clean (110) surface of molybdenum, surface Mo atom (bonded to 10 Mo, and to N of the adsorbate; 0.1 Å above the adsorbate-free surface's top heavy atom; one of 2 alike) beside the adsorbed product of the step SiMe3(NMe2) → SiMe3* + NMe2*, adsorbate coverage of 0.89 per nm² by r2SCAN ΔSCF on r2SCAN+rVV10 geometries (remark: its lab check passed, but had no case like this; the product may have lower forms) → Mo 3d5/2 core-level binding energy (CLBE, Fermi-level reference, aligned to one measured peak) 227.76 eV, binding energy offset of the molybdenum 3d5/2 photoemission peak from the substrate's own peak -0.14 eV, Mo 3d5/2 initial-state shift vs. the substrate line -0.03 eV, final-state component of the Mo 3d5/2 CLS (referenced to the substrate line) -0.11 eV
amorphous InGaZnO₄ quenched at 3 K/ps, O atom (bonded to 2 In, 1 Ga and 1 Zn; 3.12 Å from the defect) at an O vacancy holding one H (charge +1; as H on metal; the missing O was bonded to 2 In and 1 Ga; nearest metals Ga at 1.9 Å, In at 2.0 Å, In at 2.4 Å, Ga at 3.3 Å and Zn at 3.4 Å) by LAK on r2SCAN geometries (remark: such values missed their lab check; a learned potential made the glass) → C_Q(¹⁷O) 2.00 MHz